First-principles data

crystal & symmetry & system & method & remark & result \\
\hline
Zr-Zn-In compound Zr4ZnIn & C2/m & (110) surface plane, slab thickness = 10.9 Å & DFT-HSE06 & - & WF 3.70 eV \\
VSi2O6 & C2/c & (001) surface, 5.0 Å film & DFT-PBEsol & - & maximum local spin moment 0.771 μ_B \\
Zr-Ru-Pd-Ga compound ZrRuPdGa & I-4m2 & neutral ruthenium antisite on the gallium site, vs. pure elements, 32 atoms/cell & r2SCAN-L & doubtful: it includes the strain energy of another functional's geometry & defect formation enthalpy ΔH_f 1.66 eV \\
scheelite-type SrMoO4 & I41/a & Rh substituting for Sr, 1 in 4 & DFT-HSE06 & - & length of lattice vector a 5.319 Å; lattice parameter c 12.33 Å; mean dopant–neighbour distance over the 8 closest atoms 2.593 Å; atomic volume change ΔΩ/Ω_0 -1.797 % \\
L12 FePd3(311) surface & Pm-3m & slab thickness = 3.5 Å & HSE03 & doubtful: the cells may be in different spin or electronic states, so their differences needn't come from the stated change & WF 4.34 eV \\
La-Zn-In compound LaZnIn & P63mc & substitutional mercury impurity at the indium site, on 1 of 8 sublattice sites & DFT-r2SCAN & - & DOS near E_F (about ±0.4 eV) 0.484 states/eV per atom \\
rhodium bismuth selenide RhBiSe & P213 & (001) surface plane, slab thickness = 9.4 Å & MS1 & doubtful: it includes the strain energy of another functional's geometry & surface energy 0.82 J/m^2 \\
Ir-Ag-Cu-Al compound IrAg2CuAl4 & P3m1 & (11-20) surface plane, slab thickness = 6.3 Å & DFT (LDA) & doubtful: the cells may differ in a second way, such as a distortion that only some of them made, so their differences needn't come from the stated change & DOS near E_F (about ±0.2 eV) 0.456 states/eV per atom \\
Al4 As4 Ga1 P1 & P1 & substitutional silicon impurity at the arsenic site (site 4 of 4), on 1 of 12 sublattice sites & BEEF-vdW & doubtful: it includes the strain energy of another functional's geometry & substitution energy 2.04 eV \\
Mg2C3 (magnesium sesquicarbide) & C2/m & substitutional tin impurity at the magnesium site, on 1 of 24 sublattice sites & RS-DDH & - & theoretical largest gap near E_F 1.907 eV; theoretical electronic gap between occupied and empty levels 1.907 eV \\
Ba3Hf2O7 & I4/mmm & V substituting for Hf, 1 in 4 & DFT-PBEsol & - & maximum local spin moment 0.919 μ_B \\
strontium calcium phosphide Sr2CaP4 & Fdd2 & - & DFT-r2SCAN & - & conduction-band effective mass 0.45 m₀ \\
Ge1 Ni3 Si1(11-20) surface & P-6m2 & slab thickness = 7.6 Å & DFT-r2SCAN & - & WF 4.93 eV \\
HfZrTaS6 & P312 & - & r2SCAN+D3(BJ) & - & length of lattice vector a 6.134 Å; lattice parameter c 5.874 Å; density ρ 5.579 g/cm3; mean nearest-neighbour distance 2.488 Å; average interlayer distance d 5.874 Å \\
As4 Ga7 P3 & Imm2 & neutral phosphorus antisite on the arsenic site (site 1 of 4), vs. pure elements, 28 atoms/cell & TM & doubtful: it includes the strain energy of another functional's geometry & defect formation enthalpy ΔH_f -0.10 eV \\
indium gallium aluminum antimonide InGa4AlSb6 & Cm & (010) surface plane, slab thickness = 19.6 Å & MS0 & - & CBM depth below vacuum 3.85 eV \\